DFT results

formula; system; theory; isotropic ¹⁷O hyperfine coupling a [MHz]; axial ¹⁷O hyperfine coupling b (A∥ = a + 2b) [MHz]; net spin on the atom (in its Voronoi cell) [electrons]
m-HfO2; Y replacing Hf neighboring Ta replacing Hf, charge -1, spin 1/2, about C1 symmetry, nucleus: O with 3 Hf at 2.11 to 2.28 Å and 1 Ta at 2.21 Å, 2.21 Å from the atom with the most spin; PBEsol on HSE06 geometries; 0.98; -3.89; 0.043